Computed values

A neutral Fe vacancy in Fe2Hf3Si4 (C2/m) (36-atom cell) was studied in DFT (PBEsol), where its D(E) averaged from about 0.4 eV below to about 0.4 eV above EF equals 0.529 states/eV per atom.
Within vdW-DF2, the neutral lithium interstitial in YGe2TaO8 (I-4, No. 82) (24-site supercell, all Δμ = 0 relative to the elemental phases) (remark: doubtful: it includes the strain energy of another functional's geometry) is found to have an E_f of 0.62 eV.
Within OFR2, a sodium-on-molybdenum substitution in vanadyl molybdate (VMoO5) (P4/n, No. 85) (substitution level 1/4) is found to have a D(E) averaged from about 0.4 eV below to about 0.4 eV above EF of 0.367 states/eV per atom, a total spin magnetic moment of the cell of 0.000 μ_B and a largest local magnetic moment (spin contribution) of 0.000 μ_B.
Sc4PdGa3(110) (P4/mmm, No. 123) (7.0 Å thick) was studied in HSE12 (remark: doubtful: the k-mesh, or the interpolation on it, may be too coarse), where its workfunction equals 3.90 eV.
Na5AgAs2 (C2/m) was studied in M06-HF, where its strong-absorption onset (α = 10 μm⁻¹) equals 5.486 eV, its reflectance at 589 nm equals 13.12 %, its n(589 nm) equals 2.136, its Im(ñ) at 589 nm equals 0.000, its n(193 nm) equals 2.913 and its Im(ñ) at 193 nm equals 1.294.
Within HSE06 hybrid DFT, B3 aluminum phosphide is found to have a volume per atom of 20.5 Å³ per atom.
A two-dimensional (2D) nanosheet of AgP2F12 (P-1, No. 2) (1L) was studied in vdW-DF-cx, where its workfunction equals 9.60 eV.
Within r2SCAN+D3(BJ), NbMoS2Se2 (Pmm2) is found to have a D(E) averaged from about 0.4 eV below to about 0.4 eV above EF of 0.482 states/eV per atom.